According to r2SCAN+rVV10, the band of the antisymmetric Ru-C stretch of CH bonded to two C and Ru (mixed with the skeletal bend at CH bonded to two C and Ru; one mode per cell) at the reacting site after the step Si-H* + RuCp2 → Si-Ru(C5H5)* + CpH on Si(100)-(2×1), with one H on each dimer atom (1.2 nm² cell) (remark: the product may have lower forms) has a harmonic frequency of 385 1/cm and a harmonic frequency of the deuterated isotopologue (D replacing H) of 364 1/cm. At the PBEsol level, the band of the bend of OH bonded to two Hf (the 2nd highest in wavenumber of 4 such; one mode per cell) at the reacting site after the step O-H* + Hf(OMe)4 → O-Hf(OMe)3* + MeOH on hydroxylated monoclinic HfO2(-111), with 2.3 terminal OH and 2.3 bridging OH per nm² (1.3 nm² cell) (remark: such values missed their lab check in r2SCAN+rVV10; the product may have lower forms) shows a harmonic frequency of 986 1/cm. According to r2SCAN, an interstitial N atom (N_i) in bixbyite In2O3 (charge 0, C1 symmetry, local vibrational mode: the 2nd highest of 3, an asymmetric In-N-In stretch) (remark: its lab check passed, but had no case like this; may lie within the host's longitudinal optical band) has a harmonic vibrational frequency of 642 1/cm. According to r2SCAN+rVV10, the band of the wag of SiH2 bonded to two O (mixed with the Si-O stretch of OH bonded to Si; one mode per cell) at the reacting site after the step O-SiH3* + H2O → O-SiH2(OH)* + H2 (earlier: SiH3(NiPr2) binds at O-H and loses NiPr2 as HNiPr2) on hydroxylated α-cristobalite SiO2(101) (single silanols, 4.9 OH/nm²) (1.6 nm² cell) (remark: such values missed their lab check in r2SCAN+rVV10; the product may have lower forms) has a harmonic frequency of 939 1/cm. At the r2SCAN+rVV10 level, the band of the wag of NH2 bonded to Hf and Si (the higher in wavenumber of 2 such; one mode per cell) at the reacting site after the step N-H* + Hf(OMe)4 → N-Hf(OMe)3* + MeOH on β-Si3N4(0001) functionalized with NH2 at 6.0/nm² and NH at 6.0/nm² (1.5 nm² cell) (remark: such values missed their lab check in r2SCAN+rVV10; the product may have lower forms) shows a harmonic frequency of 893 1/cm and a harmonic frequency of the deuterated isotopologue (D replacing H) of 701 1/cm. At the ωB97X-D3(BJ) level, gaseous WO2I⁻ (singlet, anion of: iododioxotungsten) shows a harmonic frequency ω_1 (of 6 modes, lowest first) of 102 1/cm, a harmonic frequency ω_2 (of 6 modes, lowest first) of 114 1/cm, a harmonic frequency ω_3 (of 6 modes, lowest first) of 176 1/cm, a harmonic frequency ω_4 (of 6 modes, lowest first) of 307 1/cm, a harmonic frequency ω_5 (of 6 modes, lowest first) of 945 1/cm and a harmonic frequency ω_6 (of 6 modes, lowest first) of 1010 1/cm. According to HSE06 at r2SCAN's lattice, Zn-site Si (SiZn) in B4 ZnO (charge +2, C3v symmetry, local vibrational mode: the 3rd highest of 3, mostly of atoms other than the defect's Si) (remark: its lab check passed, but had no case like this) has a harmonic vibrational frequency of 784 1/cm. At the RPBE at r2SCAN's lattice level, C-site Cl paired with an interstitial O atom (Cl_C–O_i) in 4H-SiC (4H polytype, charge -1, Cs symmetry, local vibrational mode: the only one found about its light atoms) (remark: further local modes may be missing) shows a harmonic vibrational frequency of 1021 1/cm. According to ωB97X-D3(BJ), gaseous CoO(OH)⁻ (quartet, anion of: hydroxooxocobalt) has a harmonic frequency ω_1 (of 6 modes, lowest first) of 145 1/cm, a harmonic frequency ω_2 (of 6 modes, lowest first) of 160 1/cm, a harmonic frequency ω_3 (of 6 modes, lowest first) of 545 1/cm, a harmonic frequency ω_4 (of 6 modes, lowest first) of 564 1/cm, a harmonic frequency ω_5 (of 6 modes, lowest first) of 894 1/cm and a harmonic frequency ω_6 (of 6 modes, lowest first) of 3911 1/cm. According to PBEsol, the band of the umbrella of CH3 bonded to N (6 modes per cell) at the reacting site after the step Ge-H* + Hf(NMe2)4 → Ge-Hf(NMe2)3* + HNMe2 on H-passivated Ge(100)-2×1 surface made up of H–Ge–Ge–H dimers (1.3 nm² cell) (remark: the product may have lower forms) has an ω_harm (intensity-weighted mean) of 1382 1/cm. According to r2SCAN, an interstitial N atom (N_i) in monoclinic Ga2O3 (charge -1, at a 3-fold site of O, Cs symmetry, local vibrational mode: the only one, mainly a stretch of O-N) (remark: its lab check passed, but had no case like this) has a harmonic vibrational frequency of 1024 1/cm, a harmonic wavenumber after ¹⁴N → ¹⁵N isotopic substitution at the defect N atom of 1010 1/cm and a harmonic vibrational frequency with ¹⁸O substituted for ¹⁶O at an O site 1.43 Å from the defect N atom of 993 1/cm.